Simulation summary

Task: estimate the DFT (PBEsol) result for ordered BeZnS₁.₅Se₀.₅ [Pm].
Answer: calculated smallest valence-to-conduction band gap at the same k-point 2.551 eV